Computed values

crystal  system  functional  remark  EB(W 4f7/2) (EF = 0, calibrated to one experimental line) [eV]  tungsten 4f7/2 core-electron binding energy shift (ΔCEBE) from the same level in the substrate [eV]
uncovered (110) face of tungsten  surface W atom (bonded to 10 W, and to F of the adsorbate; 0.2 Å above the adsorbate-free surface's top heavy atom; one of 2 alike) beside reacted SF6 (split into FS (on W) and 5 × F (on W)), surface coverage 0.88 nm⁻²  PBEsol ΔSCF on r²SCAN+rVV10 geometries  its lab check passed, but had no case like this; other products may be lower  31.76  0.37